Task: estimate the r2SCAN+D3(BJ) result for a sheet of BiZnCu in Cmcm, No. 63 (layer number N = 1) (remark: doubtful).
Answer: WF 3.94 eV

Task: estimate the vdW-DF3-opt2 result for MoWS2Se2 in Pmc21, No. 26 (remark: doubtful: it includes the strain energy of another functional's geometry).
Answer: formation energy per atom -0.84 eV atom⁻¹

Q: What does WC give for the (110) surface of RbAuSeS2 in C2/c (10.9 Å film)?
A: The calculated direct band gap is 1.635 eV.

Task: estimate the DFT (PBEsol) result for a neutral missing Pd atom (VPd) in AgAu2PdCa4 in R-3m, No. 166 (supercell size: 32 atoms).
Answer: N(E) within ~0.4 eV of EF 0.579 states/eV per atom

Task: estimate the HISS result for the In4Ag (001) surface in I4/m, No. 87 (d_slab = 7.3 Å).
Answer: calculated bandgap energy 0.00 eV

Q: What does DFT (r2SCAN) give for the PtRh8 (100) surface in I4/mmm, No. 139 (d_slab = 8.1 Å)?
A: The calculated bandgap energy is 0.00 eV.

Task: estimate the hybrid DFT (HSE06) result for a S dopant on a Se site (SSe) (site 2 of 3) in a sheet of ordered MoSe1.5Te0.5 (substituted fraction x = 1/18).
Answer: calculated width of the largest electronic gap close to EF 1.819 eV and calculated occupied-unoccupied gap 1.819 eV

Task: estimate the DFT (PBEsol) result for BaV2O6 in C2/m.
Answer: unit-cell parameter a 11.75 Å, b 3.731 Å and lattice parameter c 7.453 Å

Task: estimate the PET-OMat-S (machine-learned potential) result for a neutral missing Al atom (VAl) (5-fold site) in Al4Y4O11 in Pm, No. 6 (38-atom supercell, referenced to the pure elements).
Answer: energy of formation 1.57 eV

Task: estimate the DFT (PBEsol) result for the (100) surface of CoPSe in P21/c (5.5 Å film).
Answer: γ_surf 0.65 J m⁻²

Q: What does SevenNet-l3i5 (machine-learned potential) give for Se substituting for N in Ti3InN in R-3m (1 in 7)?
A: The substitutional energy is 2.74 eV.

Task: estimate the hybrid DFT (HSE06) result for a Ga dopant on a Zn site (GaZn) (next to 6 La and 3 Mg) in ZnLaMg in P31m, No. 157 (substituted fraction x = 1/9).
Answer: N(E) within ~0.4 eV of EF 0.701 states/eV per atom

Q: What does DFT (r2SCAN) give for GaPtSc in P-6m2, No. 187?
A: The unit-cell parameter a is 4.342 Å and the lattice parameter c is 3.190 Å.

Q: What does DFT (r2SCAN) give for the Ag3Pd5 (110) surface in Fmmm, No. 69 (d_slab = 11.4 Å)?
A: The WF is 4.98 eV.

Task: estimate the DFT (PBEsol) result for a Hf dopant on a Sc site (Hf_Sc) (5-fold site) in V2Sc2GeSi in P4mm, No. 99 (Hf doping level: 12.5%).
Answer: N(E) within ~0.4 eV of EF 0.840 states/eV per atom, net spin magnetic moment per cell 0.001 μB and largest single-site spin moment (m_max) 0.000 μB

Task: estimate the hybrid DFT (HSE06) result for a Pb dopant on an Al site (PbAl) in AlYGeO5 in Pbam, No. 55 (substituted fraction x = 1/4).
Answer: calculated width of the largest electronic gap close to EF 3.185 eV and calculated occupied-unoccupied gap 0.000 eV

Task: estimate the HSEsol result for P substituting for N (site 1 of 2) in Zr4N3 in P-1 (1 in 12).
Answer: N(E) within ~0.4 eV of EF 0.306 states/eV per atom

Q: What does hybrid DFT (HSE06) give for the AlCo3Mn2 (010) surface in Cmmm, No. 65 (d_slab = 5.9 Å) (remark: doubtful: it includes the strain energy of another functional's geometry)?
A: The γ_surf is 1.63 J m⁻².

Task: estimate the DFT-LDA result for the CuMgP (10-10) surface in P63mc, No. 186 (d_slab = 3.4 Å) (remark: doubtful: it includes the strain energy of another functional's geometry).
Answer: γ_surf 1.26 J m⁻²

Task: estimate the AM05 result for Ga substituting for Sn (site 1 of 3) in PdSn5 in Fmmm (1 in 20) (remark: doubtful: it includes the strain energy of another functional's geometry).
Answer: substitutional energy 0.07 eV

Q: What does r2SCAN+rVV10 give for a Se dopant on a vanadium site (Se_V) in zircon-type yttrium vanadate (substituted fraction x = 1/6)?
A: The net spin magnetic moment per cell is 1 μB and the largest single-site spin moment (m_max) is 0.173 μB.

Task: estimate the DFT (r2SCAN) result for a neutral missing Nb atom (VNb) in NbScB3 in Cmcm, No. 63 (supercell size: 50 atoms).
Answer: average outward displacement of the defect's nearest neighbors 0.057 Å and largest displacement of a host atom 0.086 Å

Q: What does rev-vdW-DF2 give for ordered Ba0.5Ca0.5O10 in I4/mmm, No. 139?
A: The calculated bandgap energy is 0.00 eV.

Task: estimate the DFT (PBEsol) result for a neutral Gd vacancy in SrGd2O4 in Fd-3m (28-atom cell).
Answer: average outward displacement of the defect's nearest neighbors 0.379 Å and largest displacement of a host atom 0.525 Å

Q: What does rev-vdW-DF2 give for a (100) film of Sr2In2O5 (about 14 Å thick (on the ordered crystal's own axes))?
A: The electron affinity χ is 2.96 eV.

Q: What does BLYP give for a Br dopant on an I site (BrI) (site 2 of 2) in a sheet of Bi2SSeI2 (substituted fraction x = 1/12) (remark: doubtful)?
A: The IP is 5.81 eV.

Task: estimate the r2SCAN+SOC result for the (10-11) surface of Li6UO6 in R-3m (15.5 Å film).
Answer: IP 4.65 eV

Q: What does PET-MAD-S 1.6+D3(BJ) (machine-learned potential) give for the Ag4NaCl5 (100) surface in I4/mmm, No. 139 (d_slab = 5.8 Å) (remark: doubtful: the cells may differ in a second way, such as a distortion that only some of them made, so their differences needn't come from the stated change)?
A: The γ_surf is 0.56 J m⁻².

Task: estimate the v2-sregTM result for Al2Ca3Si2 in Immm, No. 71.
Answer: N(E) within ~0.2 eV of EF 0.275 states/eV per atom

Task: estimate the r2SCAN+D4 result for a neutral Ca-on-Ba antisite (CaBa) in Ca2Ba2As2O in I4/mmm, No. 139 (35-atom supercell, referenced to the pure elements) (remark: doubtful: it includes the strain energy of another functional's geometry).
Answer: energy of formation 0.28 eV

Task: estimate the BEEF-vdW result for a neutral Ti-on-Zn antisite in TiPtNiZn in I-4m2 (32-atom cell) (remark: doubtful: the average over energy may be far from the value at the Fermi level itself, and can even change the other way).
Answer: N(E) within ~0.4 eV of EF 0.685 states/eV per atom

Task: estimate the SevenNet-l3i5 (machine-learned potential) result for Co3Ni4Cu in P4mm.
Answer: Hill shear modulus 79.81 GPa, modulus of elasticity (Hill average) 208.1 GPa, c11 320.6 GPa, c12 65.57 GPa, c13 143.5 GPa and c33 242.5 GPa